- Al3 C2 N3 (R3m): PBE net magnetization 0.00 μB per atom
- Ba3 Ge1 Mn1 (P4/nmm): r2SCAN net magnetization 0.16 μB per atom
- Au7 Na11 Pd2 (Cm): r2SCAN net magnetization 0.00 μB per atom
- Cl3 Tl1 V1 (Pnma): r2SCAN+U net magnetization 0.00 μB per atom